DFT results

DFT (r2SCAN) run on Sc₄Cu₂AuZn (space group R3̄m) finished: N(E_F) with SOC = 0.68 per eV per atom
DFT (r2SCAN) run on Cu₂AuSn (space group Ama2) finished: N(E_F) with SOC = 0.26 per eV per atom
DFT (r2SCAN) run on Sc₃PtCu₂ (space group P3̄m1) finished: N(E_F) with SOC = 0.61 per eV per atom, cohesive energy with SOC = 4.81 eV per atom
DFT (r2SCAN) run on Sr₂Pd₃Sb (space group R3̄m) finished: N(E_F) with SOC = 0.38 per eV per atom
DFT (r2SCAN) run on Ba₂Pt₆BSb (space group R3̄m) finished: N(E_F) with SOC = 0.41 per eV per atom
DFT (r2SCAN) run on Hf₃Zr₄TiN₈ (space group R3̄m) finished: N(E_F) with SOC = 0.34 per eV per atom, cohesive energy with SOC = 7.12 eV per atom
DFT (r2SCAN) run on La7Sn3C2 (space group Cmmm) finished: N(E_F) with SOC = 0.55 per eV per atom
DFT (r2SCAN) run on Sr₂Pt₄GaSn₃ (space group P4̄m2) finished: N(E_F) with SOC = 0.52 per eV per atom